{"compound": "Cu (001) surface", "system": "5.5 Å thick film", "method": "PBEsol+D3(BJ)", "computed electronic band gap [eV]": 0.00, "measured": "bulk Cu (Fm-3m): band gap 0 eV (a metal, no gap)"}
{"compound": "BiSb3S6", "space_group": "Cm", "method": "PBEsol0", "computed electronic band gap [eV]": 1.35}